DFT results

| crystal | space group | method | result |
|---|---|---|---|
| La2AgSn | Fm-3m | PET-OMat-S (machine-learned potential) | volume 29.7 Å³ per atom |
| Be2Cd2STe3 | Pmm2 | HISS | bulk modulus 57 GPa |